First-principles data

1. orthorhombic caesium dihydrogen arsenate: DFT (r2SCAN) single-axis rms displacement u_rms (Cs, 0 K) 0.050 Å, single-axis rms displacement u_rms (H, 0 K) 0.125 Å, single-axis rms displacement u_rms (As, 0 K) 0.046 Å, single-axis rms displacement u_rms (O, 0 K) 0.072 Å
2. tetragonal Cr1 Mn1 Ta4 [No. 123]: r²SCAN + SOC chromium orbital moment m_orb for S ∥ c -0.009 μB, orbital contribution to the Cr magnetic moment with spins oriented along the a axis -0.015 μB
3. PbBi2Te4/SnSe2 vdW heterojunction: r²SCAN+rVV10 with HSE06 band edges electron barrier from SnSe2 into PbBi2Te4 -0.141 eV
4. orthorhombic As2 Au1 Gd1 [No. 62]: DFT (r2SCAN) magnitude of e²qQ/h at the Au site 161 MHz, highest-frequency Au NQR line 80.8 MHz
5. tetragonal Fe1 Rh3 Zn2 [No. 123]: r²SCAN + SOC magnetic anisotropy constant K -0.54 MJ/m³, magnetic anisotropy ΔE -0.27 meV per magnetic atom
6. amorphous Zr2Al2O7, Ag interstitial, ⟨…⟩ over sites: hybrid DFT (HSE06) (remark: this method failed its lab check; a learned potential made the glass) E(0/-) - E_VBM 3.96 eV, E_CBM - E(0/-) 1.32 eV, E(3+/+) - E_VBM 0.81 eV, E_CBM - E(3+/+) 4.46 eV, E(+/-) - E_VBM 4.09 eV, E_CBM - E(+/-) 1.18 eV
7. I41md NbAs(101) on Pbca PdSe2(001): r²SCAN+rVV10 with HSE06 band edges (remark: this method failed a lab check: a barrier's change between two metals on one substrate) electron injection barrier 0.29 eV
8. ZrNBr/Bi2Te3 vdW heterojunction: HSE06 with a spin-orbit shift calculated band gap of Bi2Te3 0.439 eV, calculated band gap of ZrNBr 2.579 eV
9. cubic Fe1 Ge1 Mn1 Ta1 [No. 216], conduction electrons: HSE06 + SOC S (900 K, doping 1e+18 cm⁻³) -584 μV/K, S (900 K, doping 1e+19 cm⁻³) -389 μV/K, S (900 K, doping 1e+20 cm⁻³) -200 μV/K, S (900 K, doping 1e+21 cm⁻³) -60 μV/K
10. monoclinic La2Zr2O7 (lanthanum zirconium oxide) [No. 12], Dy on the La site, at the allowed chemical potentials that minimize its formation energy: r²SCAN with HSE06 band edges ΔHf (EF = E_VBM + Eg/2) 0.33 eV
11. two-layer pseudowollastonite (monocalcium silicate), C on the O site, 8f (0.11, 0.31, 0.75): r²SCAN with HSE06 band edges (remark: further charges may be stable) E(4+/3+) - E_VBM 0.63 eV
12. tetragonal Au2 Ca1 O4 [No. 88], positive charge carriers (holes): HSE06 + SOC S (300 K, doping 1e+18 cm⁻³) 638 μV/K, S (300 K, doping 1e+19 cm⁻³) 440 μV/K, S (300 K, doping 1e+20 cm⁻³) 248 μV/K, S (300 K, doping 1e+21 cm⁻³) 100 μV/K
13. CoPd2Pt [P4mm]: DFT (r2SCAN) Pt-site Vzz 5.46 ×10²¹ V/m², Pt-site field-gradient asymmetry parameter 0.00
14. rhombohedral Co1 In1 O6 Sr3 [No. 167]: r²SCAN+U m* (hole polaron) 10 m0
15. rhombohedral Ba2 Mg6 Rh1 Zn1 [No. 166]: DFT (r2SCAN) volume 27.9 Å³ per atom
16. ZnO [P63mc], holes: HSE06 + SOC S (900 K, doping 1e+18 cm⁻³) 802 μV/K, S (900 K, doping 1e+19 cm⁻³) 603 μV/K, S (900 K, doping 1e+20 cm⁻³) 406 μV/K, S (900 K, doping 1e+21 cm⁻³) 216 μV/K
17. tetragonal Ag1 Cd1 Cu1 Ge1 Se4 [No. 82]: r²SCAN+rVV10 Ag c-axis RMS displacement at 298 K 0.204 Å, rms displacement of Ag perpendicular to c at 298 K 0.176 Å, Cu c-axis RMS displacement at 298 K 0.147 Å, rms displacement of Cu perpendicular to c at 298 K 0.156 Å, Cd c-axis RMS displacement at 298 K 0.160 Å, rms displacement of Cd perpendicular to c at 298 K 0.141 Å
18. Ni4Rh2Pt3 [C2/m]: DFT (r2SCAN) Rh-site field-gradient asymmetry parameter 0.61
19. PbSnTe2 [R3m], Pb on Sn's site, in the growth that favours it most: r²SCAN+rVV10 with HSE06 band edges (remark: further charges may be stable) ΔHf (EF = E_VBM + Eg/2) 0.01 eV
20. Fd-3m Si(111) on P41212 TeO2(110): r²SCAN+rVV10 work of separation per unit area 1.98 J m-2, interface dipole barrier 0.87 eV
21. orthorhombic Au1 Ba1 Ce1 Se2 Te1 [No. 63]: r²SCAN+rVV10 magnitude of e²qQ/h at the Au site 75.0 MHz, highest-frequency Au NQR line 42.2 MHz
22. tetragonal Ag2 Hg1 O2 [No. 96]: DFT (r2SCAN) Hg-site Vzz -49.1 ×10²¹ V/m², Hg-site field-gradient asymmetry parameter 0.27, magnitude of e²qQ/h at the Hg site 459 MHz, highest-frequency Hg NQR line 232 MHz
23. rhombohedral Ni3 Yb1 [No. 166]: DFT (r2SCAN) Bader partial charge averaged over Yb sites 1.35 e, Bader partial charge averaged over Ni sites -0.45 e
24. delafossite CuRhO2 [R-3m], interstitial Rh: hybrid DFT (HSE06) E(0/-) - E_VBM 1.81 eV, E_CBM - E(0/-) 0.44 eV